crystal, theory, remark, grain boundary energy [J/m^2]
asymmetrical (-1 1 11)/(-7 7 5) tilt grain boundary formed by a 55.9° relative rotation around [110] in the CsCl-type phase of NiAl, RPBE, not checked against measurements, 0.89
Σ3 (111)[1-10] symmetric tilt grain boundary in bcc Ta, GGA-PBEsol, the same calculation in r2SCAN missed its lab check; a lower structure may exist; may depend on the cell's size, 1.406